Within HSE06, Os_{Hf} in baddeleyite-type hafnia (charge -3, spin 1/2, about C1 symmetry, nucleus: O with 1 Os at 1.97 Å and 2 Hf at 1.98 to 2.10 Å, 1.97 Å from the atom with the most spin) (remark: this charge is never the stable one) is found to have a principal ¹⁷O hyperfine value (smallest in size) of 6.22 MHz, a principal ¹⁷O hyperfine value (middle in size) of 8.32 MHz, a principal ¹⁷O hyperfine value (largest in size) of -23.6 MHz and a core-polarization part of the isotropic ¹⁷O hyperfine coupling of 7.30 MHz.